First-principles data

crystal & space group & method & magnetic anisotropy constant [MJ/m³] & magnetic anisotropy energy [meV per magnetic atom] \\
\hline
V$_{12}$FeSn$_3$ & Pmmm, no. 47 & r²SCAN+SOC & 0.0002 & 0.0003 \\